DFT results

Formula	Case	Method	Remark	W 4f7/2 binding energy (referenced to the Fermi level, calibrated to one measured line) [eV]	W 4f7/2 chemical shift referenced to the substrate's own W 4f7/2 line [eV]
bare (110)-oriented tungsten surface	surface W atom (bonded to H and 10 W, and to Si of the adsorbate; level with the adsorbate-free surface's top heavy atom) beside reacted SiH2Cl2 (split into SiH2 (on W) and 2 × Cl (on W)), surface coverage 0.88 nm⁻²	RPBE ΔSCF on r2SCAN+rVV10 geometries	its lab check passed, but had no case like this; other products may be lower	31.11	-0.28